{"formula": "dissociative ionization of gas-phase MnH(CO)₄ by electron impact to give Mn(CO)₄⁺ + H + 2e⁻", "xc": "B2GP-PLYP-D3(BJ)//ωB97X-D3(BJ)", "remark": "not checked against measurements; a ground state's spin is unsure", "thermochemical threshold energy at 0 K [eV]": 10.76}
{"formula": "pristine Ru(0001)", "case": "dicarbonyl(cyclopentadienyl)(ethyl)ruthenium adsorbed, 1.01 nm² cell", "xc": "transition-state theory on rev-vdW-DF2//r2SCAN+rVV10", "remark": "this method missed its lab check on desorption", "Arrhenius activation energy of molecular desorption (250 °C) [eV]": 2.69, "log10 of the rate constant of molecular desorption in s⁻¹ (150 °C)": -12.3, "log10 of the rate constant of molecular desorption in s⁻¹ (250 °C)": -6.1, "log10 of the rate constant of molecular desorption in s⁻¹ (350 °C)": -2.0, "log10 of the rate constant of molecular desorption in s⁻¹ (450 °C)": 1.0}